Task: estimate the DD-PBE0 on HSE06 geometries result for Mg on Hf's site next to a vacancy of O in HfO2 in Pca21 (charge -1, spin 1/2, on the O site with 3 Hf at a mean 2.10 Å, about C1 symmetry, nucleus: Hf with 6 O at 2.01 to 2.23 Å, 3.56 Å from the atom with the most spin) (remark: the electron may be partly the host's own).
Answer: spin density integrated over the atom's Voronoi cell 0.202 electrons